Computed values

With r²SCAN on HSE06 geometries, we obtain for the complex formed by F in an interstitial position and Ga at the Si position in 4H-silicon carbide (4H polytype, charge -1, spin 1/2, on the hexagonal site of Si, about C1 symmetry, nucleus: C with 3 Si at 1.85 to 1.87 Å and 1 Ga at 1.93 Å, 3.45 Å from the atom with the most spin) (remark: this charge is never the stable one; in a test radical the isotropic part was over 25% off the all-electron value) an isotropic ¹³C hyperfine coupling constant of 12.8 MHz and a ¹³C anisotropic hyperfine parameter b (A∥ = a + 2b) of 5.40 MHz. With PBEsol on HSE06 geometries, we obtain for Si on C's site next to a vacancy of C in C (Fd-3m) (charge +1, spin 1/2, about C2h symmetry, nucleus: C with 4 C at 1.54 to 1.56 Å, 1.54 Å from the atom with the most spin, mean of 2 alike) an isotropic ¹³C hyperfine coupling constant of -4.67 MHz, a ¹³C anisotropic hyperfine parameter b (A∥ = a + 2b) of 0.89 MHz and an integrated spin magnetization in the atom's Voronoi volume of 0.003 electrons.